{"compound": "Ti7Ni6", "space_group": "R-3m", "system": "(10-11) surface, 8.2 Å film", "method": "DFT-r2SCAN", "density of electronic states g(E) within roughly 0.2 eV on either side of the Fermi level [states/eV per atom]": 1.323}
{"compound": "BaCuP2O7", "space_group": "P-1, No. 2", "system": "neutral missing O atom (site 2 of 7), vs. pure elements, 44 atoms/cell", "method": "DFT-PBEsol", "E_form [eV]": 4.12}
{"compound": "TaRh2Ga", "space_group": "P4/mmm, No. 123", "system": "(110) face, film 6.1 angstroms in thickness", "method": "HISS+SOC", "density of electronic states g(E) within roughly 0.2 eV on either side of the Fermi level [states/eV per atom]": 0.402}
{"compound": "PbTe", "system": "(11-20)-cut slab, approx. thickness 11 Å, Hg instead of the outermost Pb", "method": "DFT-HSE06", "calculated min. direct gap [eV]": 1.138}
{"compound": "YVO4", "space_group": "I41/amd, No. 141", "system": "substitutional W impurity at the Y site, 1 out of 6", "method": "MS-PBEl", "maximum spin magnetic moment on a single atom [μB]": 1.071}
{"compound": "MnCuGa", "space_group": "P-62m, No. 189", "method": "DFT-PBEsol", "cell volume per atom [Å3/atom]": 12.7}
{"compound": "delafossite YCuO2", "space_group": "R-3m", "system": "Nb substituting for Cu, 25% Nb", "method": "PBEsol+DMFT", "remark": "doubtful: the cells may differ in a second way, such as a distortion that only some of them made, so their differences needn't come from the stated change", "largest long-lived d-shell local moment in the paramagnetic state [μB]": 1.866, "largest instantaneous d-electron local moment [μB]": 2.165}
{"compound": "MgAg4Al2", "space_group": "R-3m", "system": "In substituting for Mg, 1 in 4", "method": "DFT-r2SCAN", "density of electronic states g(E) within roughly 0.4 eV on either side of the Fermi level [states/eV per atom]": 0.288}
{"compound": "Zr10Ga6N", "space_group": "P-31m, No. 162", "system": "(11-20) face, film 8.1 angstroms in thickness", "method": "DFT-r2SCAN", "density of electronic states g(E) within roughly 0.2 eV on either side of the Fermi level [states/eV per atom]": 0.991}
{"compound": "ZrIrPdAl", "space_group": "F-43m", "method": "PET-OMat-S (machine-learned potential)", "bulk modulus B0 [GPa]": 172}
{"compound": "CoCu3Al4", "space_group": "P4/mmm, No. 123", "system": "(110) face, film 6.2 angstroms in thickness", "method": "DFT-PBEsol", "surface energy [J/m²]": 1.45}
{"compound": "Ta2Ru5As", "space_group": "Pbam, No. 55", "method": "DFT-r2SCAN", "density of electronic states g(E) within roughly 0.4 eV on either side of the Fermi level [states/eV per atom]": 0.454}